Simulation summary

r2SCAN+D3(BJ) predicts that Pt4S2Se5Te (P3m1) (+1.5% (0001) biaxial strain, out-of-plane dimension fixed) has an average distance from each atom to its closest neighbor of 2.514 Å, a shortest S nearest-neighbour distance of 2.460 Å and a maximum first-shell bond length around sulfur of 2.462 Å.
DFT (r2SCAN) predicts that MgLu2GeO6 (R3) has a minimum optical phonon frequency ω_min at the Γ point (imaginary modes negative) of 124.7 cm-1, a direction-averaged optical dielectric constant of 3.849, a direction-averaged n(0) of 1.962 and a birefringence Δn (n_e − n_o) of -0.043.
MACE-MPA-0 (machine-learned potential) predicts that Ga3AlSb2PN (Pm) (remark: doubtful: it relaxed to a cell whose proportions differ from the given one's by over 8%) has a bulk modulus B_0 of 60 GPa.
hybrid DFT (HSE06) gives InGa2NPAs (P1) a DOS within ~0.4 eV of E_F of 0.026 states/eV per atom and a mixing energy relative to Ga3NPAs and In3NPAs in the Cm structure of 44.68 meV/atom.
OFR2 predicts that PtSiGe (Pmn21) has a mean atomic volume of 17 A^3/atom.
DFT (r2SCAN) predicts that the strontium calcium magnesium oxide Sr2CaMgO4 (Cmmm) has a Sr–neighbour distance averaged over the 6 closest atoms of 2.463 Å.
SCAN+rVV10 gives the cadmium tin selenide CdSnSe2 (P4/mmm) an E_f of -0.5 eV per atom.
DFT (PBEsol) gives L10 MnPd (biaxial ε_∥ = +0.5%, (001) plane) a net magnetization of 0.0 μ_B/atom.